- HfNb4Ta4V in P-1, no. 2: r2SCAN meta-GGA K0 176 GPa
- AlInY4 in P-6m2, no. 187: DFT-LDA volume per atom 26 Å3/atom